First-principles data

Crystal	Space group	System	Method	Remark	Result
surface-bound C2H2 on (001)-oriented, Mo/N-terminated beta-phase Mo2N	-	-	RPBE//rev-vdW-DF2	the same calculation in rev-vdW-DF2 missed its lab check on binding energies	harmonic Gibbs free energy of adsorption at 10 Pa and 200 °C -0.74 eV; harmonic Gibbs free energy of adsorption at 10 Pa and 300 °C -0.50 eV; harmonic Gibbs free energy of adsorption at 10 Pa and 400 °C -0.25 eV
IGZO (InGaZnO4)	P2/m	(W_In + O_i) complex, Ga and Zn ordered in rows, charge +3, on the In site with 6 O at 2.17 to 2.23 Å and the O site with 1 Ga at 1.94 Å and 3 In at 2.21 to 2.23 Å, atom: W with 7 O at 1.88 to 2.24 Å, part of the defect	r2SCAN ΔSCF	such values missed their lab check, which had only other elements	W 4f BE shift due to initial-state effects, relative to the W-on-Ga defect at q = +3 -0.08 eV
second intermediate in the aqueous cleavage of the Si-H bond of Si-H on the dimer of a nine-atom cage cut from Si(100) and capped with H (a cluster model of silicon) by OH⁻	-	3 further explicit waters, etchant at 1 mol/L, associative path; at this point: with the bond broken and a new group on the center	B3LYP-D4/C-PCM	-	d(Si–H) for the bond to the leaving group 3.410 angstrom; new Si–O bond length 1.654 angstrom; entering group–reaction centre–leaving group bond angle 37 deg
a-Ga2O3	-	Ga atom (bonded to 4 O; to 5 O without the defect; 2.45 Å from the defect) at an O vacancy holding one H (charge -1; as H on metal; the missing O was bonded to 3 Ga; nearest metals Ga at 1.6 Å, Ga at 1.9 Å, Ga at 2.4 Å, Ga at 3.2 Å and Ga at 3.5 Å)	r2SCAN meta-GGA	such values missed their lab check; a learned potential made the glass; metals trap two of the electrons, and in HSE06 such forms are almost never as stable as charge +1	quadrupole interaction constant C_Q of the ⁷¹Ga nucleus 27.5 MHz; quadrupole asymmetry parameter η 0.65
Mo at the Σ7 (0001) twist grain boundary in hcp Ru	-	substituting for Ru, 2.26 solute atoms per nm²	LAK + Landauer transport	the same calculation in r2SCAN missed its lab check on pure metals' clean boundaries; may not be converged	Δγ_GB (specific resistance change from the clean GB) 0.044 fΩ m²; specific resistance (resistance × area) 0.677 fΩ m²; average electron reflection coefficient 53.4 %; conductance per area from the Landauer formula 0.7888 ×10¹⁵ S/m²
isolated neutral Si–Ar atom pair	-	lowest state found, E(AB) − E(A) − E(B)	scalar-relativistic ωB97M-V	not checked against measurements	pair potential V(r) at r = 0.45 Å 865.8 eV; pair potential V(r) at r = 0.5 Å 642.4 eV; pair potential V(r) at r = 0.6 Å 380.0 eV; pair potential V(r) at r = 0.7 Å 244.0 eV; pair potential V(r) at r = 0.8 Å 166.9 eV; pair potential V(r) at r = 0.9 Å 116.9 eV
silicon-I	-	(Au_Si + N_Si) complex, charge -1, Cs symmetry, local vibrational mode: the 2nd highest of 2	r2SCAN meta-GGA	-	harmonic ¹⁴N → ¹⁵N isotope shift for the defect N atom -17.2 1/cm; harmonic frequency shift on substituting ³⁰Si for ²⁸Si at a neighboring site 1.84 Å from the defect N atom -2.6 1/cm
thermal atomic layer deposition of Rh on Rh(111) from RhH(PF3)4 and H2O2, with RhH(PF3)4 dosed first	-	doses: 10 Pa for 2 s then 100 Pa for 10 s, with 5 s purges	a mean-field microkinetic model on r2SCAN+rVV10//rev-vdW-DF2 (worse than guessing on published processes)	this model missed its lab check; the slab's lower magnetic state isn't used; no growth of Rh; that may be false, as this functional puts deposition too far uphill; the precursor alone deposits more if its residues can form a compound	net Rh growth per cycle at 400 °C 0.11 atoms/nm²
the gas-phase silylation SnCl4 + Si2H6 → Sn(SiH3)Cl3 + SiH3Cl	-	-	CCSD(T)//ωB97X-D3(BJ)	not checked against measurements	molar reaction enthalpy Δ_rH at T = 298 K -54.1 kJ mol⁻¹
alpha-quartz silicon dioxide	P3_221	(F_i + H_i) complex, total magnetic moment 1 μB for q = +1 and 0 μB for q = 0, metastable configuration at q = 0	HISS	from an extrapolated curve; such barriers missed their lab check, and real ones can be far lower	classical hole-capture energy barrier from the crossing of the configuration-coordinate curves, initial charge 0 0.09 eV; hole capture barrier from Marcus theory (initial charge state 0) 0.10 eV
SiBrN(CH3)2* on Si-terminated TiSi(210) (cell axes b < c < a)	-	-	rev-vdW-DF2	-	adsorbate net charge from Bader charge analysis -0.56 e; adsorption-induced work function shift Δφ for a surface area of 0.97 nm² per adsorbate -0.53 eV; highest adsorbate normal-mode frequency (harmonic approximation) 3014 1/cm
amorphous SiBCN with 8% H (modelled as Si28B24N54C8H10)	-	reaction B-N + H2 → B-H + H-N of one molecule with one B-N bond, at one 1.55 Å bond picked for a low transition state, with the attacked B bonded to 3 N, and the leaving N to 2 B and 1 Si at angles of 105° and 118° to the bond, at the transition state	r2SCAN+rVV10	the glass is a bond-switching model	Bader charge on the attacked B atom 2.14 e; Bader charge on the leaving N atom -2.18 e; Bader charge of the molecule's attacking hydrogen -0.09 e; Bader charge on the transferred H atom 0.09 e
amorphous oxide with a metal composition of In:Ga:Zn = 5:1:3	-	O atom (bonded to 3 In and 1 Zn; 3.18 Å from the defect) at an O vacancy (charge 0; the missing O was bonded to 3 In and 1 Zn; nearest metals In at 1.7 Å, In at 1.8 Å, In at 2.7 Å, Zn at 2.7 Å and In at 3.6 Å)	HSE06 on r2SCAN geometries	such values missed their lab check; a learned potential made the glass	¹⁷O quadrupolar coupling constant C_Q 3.42 MHz
the aqueous cleavage of the Ge-H bond of GeF3-H by F⁻	-	3 further explicit waters, etchant at 1 mol/L, associative path	ωB97M-V/SMD//B3LYP-D4	this method missed its lab check	relative electronic energy of the pre-reactive complex (separated reactants set to zero) -12.9 kJ mol⁻¹; E_elec rel. to isolated reactants (INT, adduct) -84.8 kJ mol⁻¹; electronic energy of the second transition state relative to the separated reactants (Ge-F forms, Ge-H breaks and 3 H transfers) 2.0 kJ/mol; electronic energy of the post-reaction complex with respect to the separated reactants -110.3 kJ mol⁻¹
θ-aluminium oxide	C2/m	Ge–vacancy pair moving on the Al sublattice, path: the lowest for long-range travel along one line, charge -2	r2SCAN meta-GGA	not checked against measurements	migration energy E_m at ΔV/V_0 = -1.5% (hydrostatic) 2.963 eV; migration energy E_m at ΔV/V_0 = +1.5% (hydrostatic) 3.030 eV; migration energy at -2% biaxial strain in the (001) plane 2.973 eV; migration energy at +2% biaxial strain in the (001) plane 2.879 eV; hopping barrier at ε = -1% under uniaxial stress σ ∥ [100] 2.911 eV; hopping barrier at ε = +1% under uniaxial stress σ ∥ [100] 3.066 eV
β-Si3N4	P63/m	N on Si's site, net spin 1 μB at charge 0 and 0 μB at charge -1, in a metastable form at charge -1	DD-r2SCAN	such values missed their lab check	E_em for electron capture at q = 0 (vertical, if radiative) 3.36 eV; E_abs for electron photoemission to the conduction band from q = -1 (vertical) 4.83 eV; E_em^vert (h⁺ capture, initial q = -1) 2.12 eV; vertical photoionization energy for hole emission from charge state 0 3.59 eV